Computed values

bridgmanite (MgSiO3) (Pnma) by HSE06@PBE => calculated energy gap 8.15 eV [expt.: MgSiO3 (enstatite, Pbca): band gap = 8.8 eV (300 K, normal-incidence specular reflectance)]